Computed values

## ScMnPt4 (F-43m)
AM05 results
N(E) within ~0.2 eV of E_F: 0.706 states/eV per atom
spin polarisation of the electronic states near the Fermi level: -35.26 %
maximum spin magnetic moment on a single atom: 4.334 μ_B

## CaSnO3 (P4/mbm)
HSE06 results
density: 5.466 g/cc
mean nearest-neighbour distance: 2.124 Å
unit-cell parameter a: 5.563 Å
cell parameter along the c axis: 4.059 Å
average Sn-site bond length (6 nearest neighbors): 2.039 Å
observed: CaSnO3 (perovskite type, Pnma): density 5.572 g/cm³ (X-ray cell volume)

## Mg₃Sn₂ZnO₆ (#99), at 1.5 gigapascals
HSE06+D3 results
ΔV/V: -6.490 %

## Rb₂Sc₂Bi₂Se (#139)
PET-OMat-S (machine-learned potential) results
remark: without LO-TO splitting
highest Γ-point phonon frequency: 319 cm⁻¹